[r2SCAN meta-GGA] Pm6TeO12 (R-3): nearest neighbours (Te–O) = 1.96 Å, nearest neighbours (Pm–O) = 2.28 Å
[r2SCAN meta-GGA] Mg5Au6Sn (Cmmm, orthorhombic): unscreened plasma energy of free electrons = 6.48 eV, least unscreened plasma energy over polarisations = 5.88 eV, plasmonic quality −ε1/ε2 at 633 nm = 1.5, sunlight absorbed by an opaque piece = 18 %, daylight through a 10 nm film = 20 %, width of hyperbolic range = 0.00 eV